Formula  System  Theory  Remark  Result
adsorbed silver cluster of 4 atoms on clean TiC(100)  lowest-energy structure found, unreacted with the surface  RPBE  the same calculation in r2SCAN+rVV10 missed its lab check  energy gain per atom on clustering of isolated adatoms (positive if clustering is favourable) 0.48 eV; E_detach (one atom to an isolated adatom) 0.42 eV; E/atom above the bulk metal 0.51 eV; E_b = (E_slab + n E_atom − E_cluster/slab)/n 1.51 eV; E_2 + E_2 − E_N (adsorbed clusters, N the total number of atoms) 1.21 eV
Ni_4/Gr  lowest-energy structure found, unreacted with the surface  r2SCAN+rVV10  this method missed its lab check  energy gain per atom on clustering of isolated adatoms (positive if clustering is favourable) 1.28 eV; E_detach (one atom to an isolated adatom) 1.94 eV; E/atom above the bulk metal 2.38 eV; E_b = (E_slab + n E_atom − E_cluster/slab)/n 2.47 eV; E_2 + E_2 − E_N (adsorbed clusters, N the total number of atoms) 2.40 eV
Ta(110)-supported Co4 cluster  lowest-energy structure found, unreacted with the surface  r2SCAN+rVV10  this method missed its lab check  energy gain per atom on clustering of isolated adatoms (positive if clustering is favourable) 0.04 eV; E_detach (one atom to an isolated adatom) 0.10 eV; E_b = (E_slab + n E_atom − E_cluster/slab)/n 4.69 eV; E_2 + E_2 − E_N (adsorbed clusters, N the total number of atoms) 0.17 eV
a 2-atom Sb cluster on Ti(0001)  lowest form found, unreacted with the surface  RPBE  the same calculation in r2SCAN+rVV10 missed its lab check; the slab's magnetism may be an artefact  energy gain per atom on clustering of isolated adatoms (positive if clustering is favourable) -0.04 eV; E_detach (one atom to an isolated adatom) -0.07 eV; E_b = (E_slab + n E_atom − E_cluster/slab)/n 3.92 eV
Mg6 supported on H-capped Si(111), with a single H atom per top-layer Si atom  lowest-energy structure found, unreacted with the surface  r2SCAN+rVV10  this method missed its lab check; a larger cell may hold a lower, longer shape  energy gain per atom on clustering of isolated adatoms (positive if clustering is favourable) 0.49 eV; E/atom above the bulk metal 1.22 eV; E_b = (E_slab + n E_atom − E_cluster/slab)/n 0.60 eV; E_3 + E_3 − E_N (adsorbed clusters, N the total number of atoms) 1.23 eV
2-atom Cu cluster on bare bixbyite In2O3(111)  lowest-energy structure found, unreacted with the surface  rev-vdW-DF2  the same calculation in r2SCAN+rVV10 missed its lab check; rests on an intact structure that is metastable against reacting with the surface  energy gain per atom on clustering of isolated adatoms (positive if clustering is favourable) -0.28 eV; E_detach (one atom to an isolated adatom) -0.57 eV; E/atom above the bulk metal 1.19 eV; E_b = (E_slab + n E_atom − E_cluster/slab)/n 2.41 eV
a 3-atom Ag cluster on hydroxylated α-Al2O3(0001), with 15.3 bridging OH per nm²  lowest form found, unreacted with the surface  PBEsol  the same calculation in r2SCAN+rVV10 missed its lab check  energy gain per atom on clustering of isolated adatoms (positive if clustering is favourable) 0.95 eV; E_detach (one atom to an isolated adatom) 0.94 eV; E/atom above the bulk metal 1.68 eV; E_b = (E_slab + n E_atom − E_cluster/slab)/n 1.40 eV
a 4-atom Zn cluster on bare monoclinic HfO2(-111)  lowest form found, unreacted with the surface  HSE06+D3(BJ)//r2SCAN+rVV10  the same calculation in r2SCAN+rVV10 missed its lab check  energy gain per atom on clustering of isolated adatoms (positive if clustering is favourable) 0.20 eV; E_b = (E_slab + n E_atom − E_cluster/slab)/n 0.66 eV; E_2 + E_2 − E_N (adsorbed clusters, N the total number of atoms) 0.68 eV
a 5-atom Ta cluster on monolayer WS2  lowest form found, unreacted with the surface  PBEsol  the same calculation in r2SCAN+rVV10 missed its lab check  energy gain per atom on clustering of isolated adatoms (positive if clustering is favourable) 3.26 eV; E/atom above the bulk metal 2.89 eV; E_b = (E_slab + n E_atom − E_cluster/slab)/n 6.05 eV
Ru_3 cluster on clean Si-Co-Si-trilayer-terminated CoSi₂(111)  lowest-energy structure found, unreacted with the surface  r2SCAN+rVV10  this method missed its lab check; rests on an intact structure that is metastable against reacting with the surface; the flat form isn't level  energy gain per atom on clustering of isolated adatoms (positive if clustering is favourable) -0.57 eV; E_detach (one atom to an isolated adatom) 0.12 eV; E/atom above the bulk metal 0.31 eV; E_b = (E_slab + n E_atom − E_cluster/slab)/n 6.36 eV
Mo(110)-supported Rh2 cluster  lowest-energy structure found, unreacted with the surface  PBEsol  the same calculation in r2SCAN+rVV10 missed its lab check  energy gain per atom on clustering of isolated adatoms (positive if clustering is favourable) 0.06 eV; E_detach (one atom to an isolated adatom) 0.12 eV; E/atom above the bulk metal -0.17 eV; E_b = (E_slab + n E_atom − E_cluster/slab)/n 6.84 eV
Bi_4 on single-layer MoS₂  lowest-energy structure found, unreacted with the surface  HSE06+D3(BJ)//r2SCAN+rVV10  the same calculation in r2SCAN+rVV10 missed its lab check  energy gain per atom on clustering of isolated adatoms (positive if clustering is favourable) 1.85 eV; E_b = (E_slab + n E_atom − E_cluster/slab)/n 2.40 eV; E_2 + E_2 − E_N (adsorbed clusters, N the total number of atoms) 3.23 eV
a 6-atom Ir cluster on monolayer MoSe2  lowest form found, unreacted with the surface  r2SCAN+rVV10  this method missed its lab check; rests on an intact structure that is metastable against reacting with the surface  energy gain per atom on clustering of isolated adatoms (positive if clustering is favourable) 1.81 eV; E_detach (one atom to an isolated adatom) 2.60 eV; E_4 + E_2 − E_N (adsorbed clusters, N the total number of atoms) 4.52 eV
Pt(111)-supported Rh3 cluster  lowest-energy structure found, unreacted with the surface  PBEsol  the same calculation in r2SCAN+rVV10 missed its lab check  energy gain per atom on clustering of isolated adatoms (positive if clustering is favourable) 0.56 eV; E_detach (one atom to an isolated adatom) 0.96 eV; E/atom above the bulk metal 1.31 eV; E_b = (E_slab + n E_atom − E_cluster/slab)/n 5.36 eV
6-atom Al cluster on the bare (001) surface of tetragonal, β-Mo₂N-type W₂N  lowest-energy structure found, unreacted with the surface  RPBE  the same calculation in r2SCAN+rVV10 missed its lab check; the surface is metastable, as it has a lower form  energy gain per atom on clustering of isolated adatoms (positive if clustering is favourable) -0.01 eV; E_detach (one atom to an isolated adatom) -0.32 eV; E/atom above the bulk metal -0.46 eV; E_b = (E_slab + n E_atom − E_cluster/slab)/n 3.62 eV; E_4 + E_2 − E_N (adsorbed clusters, N the total number of atoms) -0.05 eV; E_3 + E_3 − E_N (adsorbed clusters, N the total number of atoms) -0.29 eV
adsorbed titanium cluster of 6 atoms on clean ZrN(100)  lowest-energy structure found, unreacted with the surface  RPBE  the same calculation in r2SCAN+rVV10 missed its lab check; its magnetic state differs between methods  energy gain per atom on clustering of isolated adatoms (positive if clustering is favourable) 1.10 eV; E_detach (one atom to an isolated adatom) 1.50 eV; E/atom above the bulk metal 0.85 eV; E_b = (E_slab + n E_atom − E_cluster/slab)/n 3.97 eV; E_4 + E_2 − E_N (adsorbed clusters, N the total number of atoms) 1.54 eV; E_3 + E_3 − E_N (adsorbed clusters, N the total number of atoms) 2.39 eV
6-atom Mo cluster on β-Si₃N₄(101̄0) with 4.5 NH₂ and 4.5 NH per nm²  lowest-energy structure found, unreacted with the surface  PBEsol  the same calculation in r2SCAN+rVV10 missed its lab check; may include a change of the surface itself; a lower flat form between the capping groups may have been missed; rests on an intact structure that is metastable against reacting with the surface; a cluster changed between flat and heaped in this method  energy gain per atom on clustering of isolated adatoms (positive if clustering is favourable) 3.86 eV; E_detach (one atom to an isolated adatom) 5.33 eV; E_4 + E_2 − E_N (adsorbed clusters, N the total number of atoms) 4.87 eV; E_3 + E_3 − E_N (adsorbed clusters, N the total number of atoms) 6.29 eV
Ag_2 on clean Ti-terminated TiN(111)  lowest-energy structure found, unreacted with the surface  RPBE  the same calculation in r2SCAN+rVV10 missed its lab check; the program warned about an electronic state; the slab's magnetism may be an artefact  energy gain per atom on clustering of isolated adatoms (positive if clustering is favourable) 0.03 eV; E_detach (one atom to an isolated adatom) 0.06 eV; E/atom above the bulk metal -0.51 eV; E_b = (E_slab + n E_atom − E_cluster/slab)/n 2.53 eV
Cu(111)-supported Cu3 cluster  lowest-energy structure found, unreacted with the surface  RPBE  the same calculation in r2SCAN+rVV10 missed its lab check  energy gain per atom on clustering of isolated adatoms (positive if clustering is favourable) 0.15 eV; E_detach (one atom to an isolated adatom) 0.30 eV; E/atom above the bulk metal 0.55 eV; E_b = (E_slab + n E_atom − E_cluster/slab)/n 2.48 eV
a 6-atom Ir cluster on monolayer WSe2  lowest form found, unreacted with the surface  PBEsol  the same calculation in r2SCAN+rVV10 missed its lab check  energy gain per atom on clustering of isolated adatoms (positive if clustering is favourable) 1.94 eV; E_detach (one atom to an isolated adatom) 2.86 eV; E/atom above the bulk metal 2.99 eV; E_b = (E_slab + n E_atom − E_cluster/slab)/n 5.39 eV; E_3 + E_3 − E_N (adsorbed clusters, N the total number of atoms) 5.02 eV
Al_6 adsorbed on F-covered α-cristobalite SiO₂(101) (4.9 F/nm²)  lowest-energy structure found, unreacted with the surface  rev-vdW-DF2  the same calculation in r2SCAN+rVV10 missed its lab check; rests on an intact structure that is metastable against reacting with the surface  energy gain per atom on clustering of isolated adatoms (positive if clustering is favourable) 1.72 eV; E_detach (one atom to an isolated adatom) 2.71 eV; E/atom above the bulk metal 1.38 eV; E_b = (E_slab + n E_atom − E_cluster/slab)/n 1.97 eV; E_4 + E_2 − E_N (adsorbed clusters, N the total number of atoms) 3.70 eV; E_3 + E_3 − E_N (adsorbed clusters, N the total number of atoms) 3.51 eV
adsorbed titanium cluster of 4 atoms on clean MgO(100)  lowest-energy structure found, unreacted with the surface  PBEsol  the same calculation in r2SCAN+rVV10 missed its lab check  energy gain per atom on clustering of isolated adatoms (positive if clustering is favourable) 1.79 eV; E_detach (one atom to an isolated adatom) 3.03 eV; E/atom above the bulk metal 2.11 eV; E_b = (E_slab + n E_atom − E_cluster/slab)/n 3.72 eV; E_2 + E_2 − E_N (adsorbed clusters, N the total number of atoms) 3.00 eV
a 3-atom Ti cluster on bare cubic TaN(100), distorted  lowest form found, unreacted with the surface  PBEsol  the same calculation in r2SCAN+rVV10 missed its lab check; rests on an intact structure that is metastable against reacting with the surface; a soft, vacancy-free slab, unlike the real crystal  energy gain per atom on clustering of isolated adatoms (positive if clustering is favourable) 0.79 eV; E_detach (one atom to an isolated adatom) 1.11 eV; E/atom above the bulk metal 0.77 eV; E_b = (E_slab + n E_atom − E_cluster/slab)/n 5.05 eV
Rh(111)-supported Ru3 cluster  lowest-energy structure found, unreacted with the surface  PBEsol  the same calculation in r2SCAN+rVV10 missed its lab check; its magnetic state differs between methods  energy gain per atom on clustering of isolated adatoms (positive if clustering is favourable) 0.79 eV; E_detach (one atom to an isolated adatom) 1.38 eV; E/atom above the bulk metal 1.62 eV; E_b = (E_slab + n E_atom − E_cluster/slab)/n 6.14 eV
adsorbed ruthenium cluster of 5 atoms on clean RuAl(110)  lowest-energy structure found, unreacted with the surface  r2SCAN+rVV10  this method missed its lab check; the program warned about an electronic state; the slab's magnetism may be an artefact  energy gain per atom on clustering of isolated adatoms (positive if clustering is favourable) 0.46 eV; E_detach (one atom to an isolated adatom) 0.44 eV; E/atom above the bulk metal 1.12 eV; E_b = (E_slab + n E_atom − E_cluster/slab)/n 5.55 eV; E_3 + E_2 − E_N (adsorbed clusters, N the total number of atoms) 1.31 eV
a 4-atom Au cluster on bare GaN(10-10)  lowest form found, unreacted with the surface  rev-vdW-DF2  the same calculation in r2SCAN+rVV10 missed its lab check; a larger cell may hold a lower, longer shape  energy gain per atom on clustering of isolated adatoms (positive if clustering is favourable) 0.75 eV; E_detach (one atom to an isolated adatom) 1.15 eV; E/atom above the bulk metal 0.62 eV; E_b = (E_slab + n E_atom − E_cluster/slab)/n 2.75 eV; E_2 + E_2 − E_N (adsorbed clusters, N the total number of atoms) 0.51 eV
a 6-atom Mo cluster on bare WC(0001), ending in W  lowest form found, unreacted with the surface  r2SCAN+rVV10  this method missed its lab check; a larger cell may hold a lower, longer shape  energy gain per atom on clustering of isolated adatoms (positive if clustering is favourable) 0.49 eV; E_detach (one atom to an isolated adatom) 0.75 eV; E/atom above the bulk metal 0.92 eV; E_b = (E_slab + n E_atom − E_cluster/slab)/n 5.06 eV; E_4 + E_2 − E_N (adsorbed clusters, N the total number of atoms) 0.84 eV; E_3 + E_3 − E_N (adsorbed clusters, N the total number of atoms) 1.32 eV
Ag_4 on ML 1T-HfS₂  lowest-energy structure found, unreacted with the surface  rev-vdW-DF2  the same calculation in r2SCAN+rVV10 missed its lab check  energy gain per atom on clustering of isolated adatoms (positive if clustering is favourable) 0.39 eV; E_detach (one atom to an isolated adatom) 0.41 eV; E/atom above the bulk metal 1.06 eV; E_b = (E_slab + n E_atom − E_cluster/slab)/n 1.70 eV; E_2 + E_2 − E_N (adsorbed clusters, N the total number of atoms) 1.58 eV
a 3-atom Co cluster on bare InP(110)  lowest form found, including any reaction with the surface  r2SCAN+rVV10  this method missed its lab check; an atom lies within the surface; it reacts with the surface, and a lower structure may well be missing  energy gain per atom on clustering of isolated adatoms (positive if clustering is favourable) 0.87 eV; E_b = (E_slab + n E_atom − E_cluster/slab)/n 3.82 eV
a 5-atom Bi cluster on Ru(0001), with a quarter layer of O in hcp hollows (2×2)  lowest form found, unreacted with the surface  r2SCAN+rVV10  this method missed its lab check; a larger cell may hold a lower, longer shape; the slab's magnetism may be an artefact  energy gain per atom on clustering of isolated adatoms (positive if clustering is favourable) -0.24 eV; E_detach (one atom to an isolated adatom) -0.44 eV; E_b = (E_slab + n E_atom − E_cluster/slab)/n 3.48 eV; E_3 + E_2 − E_N (adsorbed clusters, N the total number of atoms) -0.87 eV
Ag(111)-supported Al2 cluster  lowest-energy structure found, unreacted with the surface  PBEsol  the same calculation in r2SCAN+rVV10 missed its lab check  energy gain per atom on clustering of isolated adatoms (positive if clustering is favourable) 0.25 eV; E_detach (one atom to an isolated adatom) 0.50 eV; E/atom above the bulk metal 0.66 eV; E_b = (E_slab + n E_atom − E_cluster/slab)/n 3.15 eV